Calculations on GaN(0001), with OH on three in four of the top Ga atoms and H2O on the rest, after adsorbing 5.7 HF per nm² (1.05 nm² cell) with r²SCAN+rVV10 (remark: a rebuilt layer, which a real surface needn't reach; the polar slab has an unscreened field; the starting surface has a lower form) yield a mean Bader charge before the modification, lifted surface O bonded to 1 H of the added atoms of -1.26 e and a mean Bader charge after the modification, lifted surface O bonded to 1 H of the added atoms of -1.24 e. Calculations on the reaction SiHI* → SiH* + I* on Si-terminated NbSi2(10-12) with rev-vdW-DF2 (remark: this method missed its lab check; the saddle is mainly another motion than the bond's breaking) yield an energy barrier for the surface reaction from the adsorbed initial state of 0.51 eV. Calculations on the gas-phase dissociation GaF3(py) → GaF2(py) + F (py: pyridine) with B2GP-PLYP-D3(BJ)//ωB97X-D3(BJ) (remark: not checked against measurements) yield a bond dissociation energy D_0 of 5.70 eV. With r²SCAN ΔSCF, we obtain for a nearest-neighbor N(C)–O(C) pair in 4H-silicon carbide (4H polytype, charge +1, on the C site with 4 Si at 1.89 Å, atom: O with 3 Si at 1.79 to 1.83 Å, part of the defect) (remark: such values missed their lab check) an O 1s core-level binding energy shift relative to substitutional O on the C site in charge state +2 of -1.13 eV, an initial-state O 1s binding-energy shift with respect to the O_C defect with charge +2 of -1.63 eV and an O 1s XPS shift due to final-state effects (referenced to oxygen substituting for carbon in the +2 charge state) of 0.50 eV. With r²SCAN+rVV10, we obtain for (Mg, Zr)-codoped AlN in the rocksalt structure (8.33% and 8.33% of cation sites, respectively) (0 GPa, Al₄₀Mg₄Zr₄N₄₈ quasirandom supercell, single configuration) (remark: not checked against measurements) an a-axis length of 4.124 Å. With ωB97M-V//ωB97X-D3(BJ), we obtain for cleavage of the (CF₃)₂CFCO–C₂F₅ bond in gas-phase C₆F₁₂O (parent molecule: perfluoro(2-methyl-3-pentanone)) (remark: not checked against measurements) a bond dissociation energy D_0 of 3.33 eV. Calculations on Cr3Si-type Mo₃Al ((001)-oriented single crystal, current in the (001) plane at 90° to [100], completely diffuse boundary scattering at the surfaces) with r²SCAN + a Boltzmann size-effect model (remark: not checked against measurements; its bulk resistivity comes from a calculation that missed its lab check) yield a 295 K resistivity of a square nanowire, 5 nm × 5 nm cross-section of 60.9 uOhm cm, a 295 K resistivity of a square nanowire, 10 nm × 10 nm cross-section of 40.1 uOhm cm and a 295 K resistivity of a square nanowire, 20 nm × 20 nm cross-section of 30.0 uOhm cm. With DD-PBE0, we obtain for O interstitial in amorphous In-Ga-Zn-O (In:Ga:Zn = 1:2:1) (at a site where it rests at charge 0 as a peroxide ion, with O bonded to Ga at 1.91 Å, Ga at 2.11 Å, and O bonded to Ga at 1.95 Å, Zn at 2.03 Å, Fermi level at the conduction band minimum, against ½O2) (remark: a learned potential made the glass; not checked against measurements, and a related check on crystals missed; a single hole may be bound too weakly; one site in one model; includes a lasting rearrangement of the glass) a defect formation energy E^f[X^q] for q = -1 of -0.07 eV. Calculations on Mo-for-Ru substitution in amorphous Ru₅₀Zr₅₀ (sample mean, one value per site) with RPBE on r²SCAN geometries (remark: not checked against measurements; a learned potential made the glass; some hops differ from the host atom's; sites were chosen for an easy hop of the host's atom) yield a solute–vacancy binding energy for an adjacent Ru vacancy (positive = attraction) of -0.12 eV. Calculations on the reaction Hf(NMe2)4 → Hf(NMe2)3* + NMe2* (Hf(NMe2)4 = tetrakis(dimethylamido)hafnium) at a full inhibitor layer of CF3COOH (bound by CF3COOH → C2O2F3* + ½ H2; 6.3 per nm²), less one molecule per cell, on clean Ru(0001) surface (1.57 nm² supercell, gas pressure 10 Pa) with transition-state theory on r²SCAN+rVV10 (remark: not checked against measurements; the adsorbed precursor is ionized, so this holds only at about one per cell; the inhibitors move aside, over an unknown barrier; with estimated vibrations) yield a log10 of the prefactor of the reaction from the adsorbed state in s⁻¹ at 250 °C of 8.6 and a decadic logarithm of the rate coefficient in s⁻¹ for reaction out of the adsorbed state at 250 °C of -6.1. Calculations on the reaction OH* + BuSH → SBu* + H2O (BuSH = butanethiol) on Si0.5Ge0.5(100), with OH on each dimer's Si and H on its Ge, on alternate sides of the row (1.22 nm² cell, gas at 10 Pa) with transition-state theory on HSE06-D3(BJ)//r²SCAN+rVV10 (remark: r2SCAN+rVV10 missed its lab check on sticking probabilities; one random arrangement of the alloy; with estimated vibrations) yield an Arrhenius activation energy for reaction from the adsorbed state (250 °C) of 1.35 eV, a decadic logarithm of the rate coefficient in s⁻¹ for reaction out of the adsorbed state at 250 °C of -1.4, a log10 of the backward rate constant (s⁻¹) at 250 °C of 0.4 and a log10 of the reactive uptake coefficient at 250 °C of -12.6. Calculations on a SrRuO₃/t-PbTiO₃ (P4mm)/SrRuO₃ (001) junction with SrO-terminated electrodes at zero bias (short circuit) (17 cation planes thick, ending in TiO2, cubic perovskite SrRuO3 strained to fit the film, abrupt single-domain model, with Zr in place of all the outermost cations at its top interface, polarized toward the top interface) with RPBE on r²SCAN+rVV10 geometries (remark: not checked against measurements; sensitive to spin; a band edge is near the Fermi level in r2SCAN+rVV10, so carriers may spill into the film) yield an Ez in the film (+z along the out-of-plane polarization) of -4.3 MV/cm.